{"compound": "InGaZnO₄ in a low-density amorphous state at 5.24 g/cm³", "system": "O atom (bonded to 1 In, 2 Ga and 1 Zn at 1.90 to 2.37 Å), defect-free, quenched sample 1", "method": "HSE06 on r²SCAN geometries", "remark": "such values missed their lab check; a learned potential made the glass", "oxygen-17 quadrupolar coupling C_Q [MHz]": 3.83}
{"compound": "amorphous In-Ga-Zn oxide (In:Ga:Zn = 2:1:1)", "system": "O atom (bonded to 3 In and 1 Ga; 3.99 Å from the defect) at interstitial H (charge -1; as a hydroxyl; nearest metals Zn at 2.4 Å, Ga at 2.9 Å, In at 2.9 Å, In at 2.9 Å and In at 3.0 Å)", "method": "HSE06 on r²SCAN geometries", "remark": "such values missed their lab check; a learned potential made the glass; it may ionize in a larger cell; metals trap two of the electrons, and in HSE06 such forms are almost never as stable as charge +1; the sign means little, as η is near 1", "oxygen-17 quadrupolar coupling C_Q [MHz]": 3.45}